[r2SCAN] BaGa2Pt2 (I4/mmm, No. 139), lanthanum at the barium position, site fraction 1/5: density of states within about 0.4 eV of the Fermi energy = 0.542 states/eV per atom
[PBEsol] Ba2NbO6Ti (Fm-3m, No. 225), neutral barium self-interstitial, 30-atom supercell: density of states within about 0.4 eV of the Fermi energy = 0.235 states/eV per atom
[MS-PBEl] Mn4MoTi (F-43m, No. 216), cadmium at the manganese position, site fraction 1/16: density of states within about 0.4 eV of the Fermi energy = 1.250 states/eV per atom
[LDA] Y4Ni3PdSi2 (Cm): density of states within about 0.4 eV of the Fermi energy = 0.704 states/eV per atom
[HSE06] Sr2AgGe2 (C2/m), neutral Ge interstitial, 30-atom cell: density of states within about 0.4 eV of the Fermi energy = 0.264 states/eV per atom
[r2SCAN-L] Sc4Ru3Ga (R-3m), neutral Sc vacancy (next to 1 Ga, 7 Ru and 6 Sc), 32-atom cell: density of states within about 0.4 eV of the Fermi energy = 0.537 states/eV per atom
[PBEsol] LaCu2Zn10 (P-1), neutral Cu vacancy, 26-atom cell: density of states within about 0.4 eV of the Fermi energy = 0.370 states/eV per atom
[rev-vdW-DF2] In2MgSr3 (P2/m, No. 10): density of states within about 0.4 eV of the Fermi energy = 0.698 states/eV per atom
[MS0] AgPt5 (P4/mmm, No. 123), neutral platinum vacancy (site 1 of 3), 24-atom supercell: density of states within about 0.4 eV of the Fermi energy = 1.046 states/eV per atom
[MS1] CaIrPtSi2 (Cmme, No. 67), ruthenium at the iridium position, site fraction 1/6: density of states within about 0.4 eV of the Fermi energy = 0.369 states/eV per atom
[HSEsol] CoIn5Y (P4/mmm, No. 123), neutral indium antisite on the yttrium site, 28-atom supercell: density of states within about 0.4 eV of the Fermi energy = 0.362 states/eV per atom
[r2SCAN+D3(BJ)] RuIn2 (P4/mmm), neutral Ru-on-In antisite, 24-atom cell: density of states within about 0.4 eV of the Fermi energy = 0.577 states/eV per atom
[optB88-vdW] Al5As2N2P (Imm2, No. 44): density of states within about 0.4 eV of the Fermi energy = 0.036 states/eV per atom
[LDA] titanium trialuminide (TiAl3) (P6_3/mmc, No. 194), neutral titanium antisite on the aluminum site, 48-atom supercell: density of states within about 0.4 eV of the Fermi energy = 0.588 states/eV per atom
[r2SCAN+rVV10] NbMn8Ru3 (P3m1): density of states within about 0.4 eV of the Fermi energy = 1.052 states/eV per atom
[LDA] HfPtSe2Te2 (P-3m1, No. 164), neutral selenium antisite on the tellurium site, 24-atom supercell: density of states within about 0.4 eV of the Fermi energy = 0.208 states/eV per atom
[r2SCAN] Ba2HgIn (Immm, No. 71): density of states within about 0.4 eV of the Fermi energy = 0.738 states/eV per atom, arithmetic mean of the Voigt and Reuss shear moduli = 14.37 GPa, VRH-averaged elastic modulus E = 36.23 GPa, single-crystal elastic constant C11 = 46.73 GPa, single-crystal elastic constant C12 = 9.80 GPa, single-crystal elastic constant C13 = 18.68 GPa
[r2SCAN] La4PtS2Se (P2/m, No. 10), neutral lanthanum vacancy (next to 1 Pt, 3 S and 2 Se), 32-atom supercell: density of states within about 0.4 eV of the Fermi energy = 0.661 states/eV per atom
[HSE06] BMg (R-3m, No. 166): density of states within about 0.4 eV of the Fermi energy = 0.167 states/eV per atom
[PBEsol] HfNTi (P3m1, No. 156): density of states within about 0.4 eV of the Fermi energy = 0.764 states/eV per atom
[WC] HfPd2In (P4/mmm), Ag substituting for In, under +1.6% of biaxial strain in the (001) plane (on the ordered crystal's own axes), 25% Ag: density of states within about 0.4 eV of the Fermi energy = 0.585 states/eV per atom
[r2SCAN] ScPtZn (Cmcm), neutral B interstitial, 36-atom cell: density of states within about 0.4 eV of the Fermi energy = 0.465 states/eV per atom
[HSE06] GeHfTi (I4/mmm, No. 139), neutral germanium antisite on the hafnium site, 30-atom supercell: density of states within about 0.4 eV of the Fermi energy = 0.599 states/eV per atom
[r2SCAN] In3Te2SeS (P-1): density of states within about 0.4 eV of the Fermi energy = 0.225 states/eV per atom
[r2SCAN+SOC] AgGaSc (P-6m2, No. 187): density of states within about 0.4 eV of the Fermi energy = 0.600 states/eV per atom
[LDA (VWN)] HgLaRh4 (F-43m, No. 216): density of states within about 0.4 eV of the Fermi energy = 1.347 states/eV per atom
[rev-vdW-DF2] B4Ir5Sc2 (Fmmm, No. 69): density of states within about 0.4 eV of the Fermi energy = 0.334 states/eV per atom
[LDA] MgCo6Zn6 (C2/m), Au substituting for Co (site 1 of 2), 1 in 12: density of states within about 0.4 eV of the Fermi energy = 0.869 states/eV per atom, spin polarisation in the vicinity of the Fermi level = -53.49 %, M_tot per cell = 12.82 μ_B, maximum local spin moment = 1.340 μ_B
[LDA] AlRuU (P-62m, No. 189), neutral aluminum antisite on the ruthenium site (next to 6 Al and 3 U), 27-atom supercell: density of states within about 0.4 eV of the Fermi energy = 1.866 states/eV per atom, spin polarisation in the vicinity of the Fermi level = 41.59 %, M_tot per cell = 13.55 μ_B, maximum local spin moment = 1.456 μ_B
[r2SCAN+SOC] Sc5Sb4Se (Immm): density of states within about 0.4 eV of the Fermi energy = 0.291 states/eV per atom
[r2SCAN+SOC] S3TiV (P2_1/m, No. 11): density of states within about 0.4 eV of the Fermi energy = 0.637 states/eV per atom
[r2SCAN] Sr3Ca2Sb3 (P63/mcm): density of states within about 0.4 eV of the Fermi energy = 0.285 states/eV per atom